Calculated properties

Formula	Space group	Case	Functional	Remark	Result
In4SiO8	C2/m, #12	-	DFT-r2SCAN	-	unit-cell edge length a 13.23 Å; b-axis length 3.191 Å; c-axis lattice parameter 10.10 Å; density 6.040 g/cm3; avg. NN distance rNN 1.965 Å; β angle of the conventional unit cell 127.4 °
CaZnCl4	-	2D form, ε_biax = +0.75% in plane	HSE06@PBE	-	ionization potential (IP) 9.0 eV
In2SeS	-	sheet	PBEsol+D3(BJ)-ATM+SOC	doubtful	CBM depth below vacuum 4.4 eV
CdTaO3	Pm-3m, #221	in the HgTaO3 lattice	DFT-PBE	-	avg. NN distance rNN 2.188 Å; average distance from the Cd site to its 12 nearest neighbors 2.858 Å
Fe2CoPd	Cmmm, #65	ε_biax = +2% in the (010) plane	DFT (LDA)	-	computed electronic band gap 0.0 eV
Sr2Cu2SiGe	Pmm2, #25	ε_biax = -2% in the (001) plane	DFT-PBEsol	-	density of electronic states g(E) within roughly 0.2 eV on either side of the Fermi level 0.595 states/eV per atom; strain energy 5.116 meV/atom; mean in-plane normal stress in the tension-positive convention -1.780 GPa
CsKBr2	P-3m1	-	PET-OMat-S (machine-learned potential)	-	formation enthalpy -1.9 eV atom⁻¹
ZrSi3C2Ge2	P3m1, #156	at 5 GPa	DFT-PBE	-	density of electronic states g(E) within roughly 0.2 eV on either side of the Fermi level 0.317 states/eV per atom
Mn3Ag2Zn5	P4/mmm, #123	-	MACE-MPA-0 (machine-learned potential)	-	cell volume per atom 15 Å^3/atom
LaScTe3	P3m1	-	PBE+D3(BJ)	-	incompressibility 25 GPa
Zn3S2Se	P3m1, #156	ε_biax = -4.5% in the (0001) plane	PET-MAD-S 1.6 (machine-learned potential)	-	cell volume per atom 19 Å^3/atom
SiTi	Fm-3m, #225	-	DFT-PBE	-	cell volume per atom 17 Å^3/atom